Calculated properties

free-standing (001) slab of polar orthorhombic (Pca21) HfO2 with 6 cation layers, polar axis c, 1×2 cell, with 2 × (OH⁻ added on the positive face and H⁺ added on the negative face), doped with 1 La for Hf and 1 F for O per 52 Å² cell, dopants in the outermost cation layer at the polarization's positive face / r2SCAN on r2SCAN+rVV10 geometries (remark: the same calculation in r2SCAN+rVV10 missed its lab check) / La segregation energy with respect to the middle of the slab (negative values favour segregation): -1.550 eV per La
amorphous Ga2O3, O atom (bonded to 3 Ga; 3.21 Å from the defect) at interstitial H (charge -1; as a hydroxyl; nearest metals Ga at 2.4 Å, Ga at 2.5 Å, Ga at 2.5 Å, Ga at 2.6 Å and Ga at 2.9 Å) / r²SCAN (remark: not checked against measurements; a learned potential made the glass; metals trap two of the electrons, and in HSE06 such forms are almost never as stable as charge +1; without the cell's charged background, about 0.2 eV higher per unit of positive charge; with the core hole its sign may differ) / O 1s binding energy shift without final-state effects, relative to the O average in the defect-free film: -0.27 eV / initial-state chemical shift of the O 1s XPS binding energy from the same atom's defect-free value: -0.33 eV
Cr on W's site beside an adatom of H in free-standing monolayer 2H-WS2 / HSE06 (remark: not checked against measurements) / binding energy of the complex (neutral defects, energy released on pairing): 1.36 eV
ferroelectric orthorhombic HfO2, defect pair of a carbon atom occupying an oxygen lattice site and a magnesium atom occupying a hafnium lattice site, lowest formation energy configuration for each q / r²SCAN (remark: not checked against measurements) / (2+/+) level relative to the valence band maximum: 2.66 eV / pressure coefficient of the energy separation from the VBM up to the (+2/+1) level: -15 meV/GPa / pressure coefficient of the depth of the (+2/+1) charge transition level below the conduction band edge: 26 meV/GPa